DFT results

Crystal & Symmetry & Method & Result \\
\hline
Zr₅O₂N & #15 & r²SCAN & mean atomic volume 15 A^3/atom \\
LiBO2 & I-42d & an optimally tuned hybrid (PBE-based) & calculated energy difference ΔEg between the smallest direct and fundamental band gaps using the optimally tuned (OT) hybrid 0.05 eV; tuned short-range exact-exchange mixing parameter 35.9 %; second central moment of the Wannier function used in the tuning procedure 1.82 Å² \\
CeHf₇O₁₆ & #5 & r²SCAN & D_calc 9.08 g cm⁻³; signed distance to the hull of all other phases (positive above) 54 meV per atom; cohesive energy Ec 7.65 eV atom⁻¹ \\
CaZnNI & #61 & r²SCAN+rVV10 & D_calc 4.19 g cm⁻³; signed distance to the hull of all other phases (positive above) 95 meV per atom; cohesive energy Ec 3.51 eV atom⁻¹ \\